Computed values

crystal	case	functional	result
RuAl (CsCl structure) Σ3 (112)[1-10] STGB containing Co substituted for Ru	with 2.29 solute atoms per square nanometre	r2SCAN meta-GGA	nearest-neighbour Co–Ru spacing (minimum) 2.48 angstrom; nearest-neighbour Co–Al spacing (minimum) 2.56 angstrom; QTAIM (Bader) atomic charge of the Co solute -0.34 e; segregation-induced normal expansion of the grain boundary, relative to the undecorated boundary -0.02 angstrom
Co at the (10-13)[1-210] symmetric tilt grain boundary in hcp Ru	substituting for Ru, 4.5 solute atoms per nm²	r2SCAN meta-GGA	nearest-neighbour Co–Ru spacing (minimum) 2.46 angstrom; min. Co-Co interatomic distance, d<sub>min</sub> 2.70 angstrom; QTAIM (Bader) atomic charge of the Co solute 0.22 e; segregation-induced normal expansion of the grain boundary, relative to the undecorated boundary -0.08 angstrom